DFT results

Crystal, Space group, Method, Result
Hf1 La2 O7 Zr1, Cm, DFT-HSE06, calculated smallest direct gap 5.790 eV
Al2NP, Pmc21, DFT-PBEsol, formation energy -0.86 eV/atom